DFT results

## ZrNBr (space group Pmmn)
r²SCAN with spin–orbit coupling results
valence spin splitting: 0.00 meV
valence spin splitting coefficient α: 0.00 eV Å
conduction spin splitting: 0.00 meV
conduction spin splitting coefficient α: 0.00 eV Å

## Y₃Ag₃HfTe₈ (space group R3̄m, #166)
r²SCAN with spin–orbit coupling results
valence spin splitting: 0.00 meV
valence spin splitting coefficient α: 0.00 eV Å
conduction spin splitting: 0.00 meV
conduction spin splitting coefficient α: 0.00 eV Å

## C12H14Cl2O5S (space group P-1)
r²SCAN with spin–orbit coupling results
valence spin splitting: 0.00 meV
valence spin splitting coefficient α: 0.00 eV Å
conduction spin splitting: 0.00 meV
conduction spin splitting coefficient α: 0.00 eV Å

## BSe₂ (space group P2₁/c, #14)
r²SCAN with spin–orbit coupling results
valence spin splitting: 0.00 meV
valence spin splitting coefficient α: 0.00 eV Å
conduction spin splitting: 0.00 meV
conduction spin splitting coefficient α: 0.00 eV Å